Simulation summary

BaTh5N6 (space group C2/m, no. 12); DFT-r2SCAN; net magnetic moment: 0.0 μB per atom
KBaPt3AuTl2In2 (space group Pm, no. 6); DFT-PBEsol; bulk modulus: 71 GPa
Ca6Te2O13 (space group P1, no. 1); DFT-r2SCAN; hole self-trapping energy: 1.18 eV; depth of the self-trapped hole's level: 2.55 eV
KBeSb (space group P63/mmc, no. 194); DFT-HSE06; volume: 28 Å³ per atom
La16Ni7VO24F16 (space group P-1); r2SCAN+U (remark: the magnetic order is undecided); largest atomic moment: 2.20 μB; magnetisation: 0.07 T; lead of parallel spins over the best other order: -51 meV per magnetic atom
TiMoSe (space group P4/nmm, no. 129), (0 0 1) surface plane; rev-vdW-DF2; work function: 4.2 eV
PdCu2Be3 (space group P-3m1, no. 164); DFT-r2SCAN; net magnetic moment: 0.0 μB per atom
Ag2ZnSiSe4 (space group I222, no. 23), (1 0 0) surface plane; r2SCAN+rVV10; ionization potential: 5.5 eV
PbCd2Te4 (space group I-42m, no. 121), (0 0 1) surface plane; r2SCAN+rVV10; work function: 4.7 eV
Ca4Nb2O9 (space group P21/c, no. 14), ion: Mn2+; r2SCAN+U, scaled to measurement; energy of Mn²⁺'s emission from r2SCAN+U: 1.68 eV
In3SbTe2 (space group P-3m1, no. 164); DFT-r2SCAN; density: 6.80 g/cm³; energy above competing phases: 98 meV/atom; cohesive energy: 2.69 eV/atom; states at Fermi level: 0.25 per eV per atom
NaGaO2 (space group R-3m); r2SCAN+rVV10; density: 5.12 g/cm³; energy above competing phases: -115 meV/atom; cohesive energy: 4.57 eV/atom [experiment: NaGaO2 (β-NaFeO2 type, Pna21): density 3.91 g/cm³]
K2MoO4 (space group C2/m, no. 12); DFT-r2SCAN; formation energy: -2.3 eV per atom [experiment: formation enthalpy -1498.7 kJ/mol (298 K)]
Ba2La2Sb3 (space group I213, no. 199); r2SCAN+rVV10; net magnetic moment: 0.1 μB per atom
SbTe2 (space group P-3m1, no. 164); r2SCAN+D4; volume: 32 Å³ per atom
Gd3O(CO3)3(OH) (space group P31c, no. 159); DFT-HSE06 (remark: the magnetic order is undecided); net magnetic moment: 0.0 μB per atom
Bi2ZnV2O9 (space group Cmc21); r2SCAN+rVV10; bulk modulus: 56 GPa
Ta3Ir (space group Pm-3n, no. 223); DFT-PBEsol; volume: 17 Å³ per atom
La2IrSi3 (space group Fmmm); r2SCAN+rVV10; density: 7.10 g/cm³; energy above competing phases: 9 meV/atom; cohesive energy: 6.07 eV/atom; states at Fermi level: 0.31 per eV per atom
Cs2MgAuAs (space group P63/mmc, no. 194); DFT-r2SCAN; net magnetic moment: 0.0 μB per atom
SrO2 (space group P3121, no. 152), (20-25) surface plane; DFT-r2SCAN (remark: perhaps lowered by a distortion); surface energy: 0.5 J/m²
GeSi2C3 (space group Cmc21); DD-RSH-CAM with spin-orbit coupling; computed excess of the least direct gap over the band gap by DD-RSH-CAM: 0.00 eV
MnHfO3 (space group R-3, no. 148), (0001) surface plane; r2SCAN+U; ionization potential: 4.9 eV
Ga4As2O9 (space group P2/m, no. 10), (1 0 -2) surface plane; DFT-r2SCAN (remark: perhaps lowered by a distortion); surface energy: 1.1 J/m²
MnCrO4 (space group Cmcm); r2SCAN+U; largest atomic moment: 4.06 μB; magnetisation: 0.77 T; lead of parallel spins over the best other order: 2 meV per magnetic atom [experiment: Mn0.5Cr0.5O2 (alloy, orthorhombically distorted rutile, CaCl2 type, Pnnm): saturation moment per atom 0.107 μB]
Pd5CuAu3In (space group C2/m), (001) surface; DFT-r2SCAN; surface energy: 1.0 J/m²
TiRu4Si3 (space group Im-3m, no. 229), (1 1 0) surface plane, slab: large; DFT-r2SCAN; adsorption energy of C by r2SCAN: 1.99 eV; adsorption energy of O by r2SCAN: -0.95 eV; adsorption energy of C less that of O by r2SCAN: 2.93 eV
LiSrAs (space group P63/mmc); r2SCAN+rVV10; binding energy of a hydrogen-like donor: 27.7 meV; orbital radius of a hydrogen-like donor: 13.5 Å; static permittivity that screens a point charge: 18.5
Ra2P2S6 (space group C2/m), no spin; r2SCAN+rVV10; volume: 25 Å³ per atom
HfMo6S14I4Br2Cl6 (space group C2, no. 5); r2SCAN+D4; net magnetic moment: 0.0 μB per atom
Li2WO4 (space group Fd-3m, no. 227); G₀W₀@r2SCAN; least direct gap by G0W0 from r2SCAN: 7.62 eV; excess of the least direct gap over the band gap by G0W0 from r2SCAN: 0.00 eV
LiMgAl2 (space group I4/mmm, no. 139), (1 1 0) surface plane; DFT-r2SCAN; work function: 4.0 eV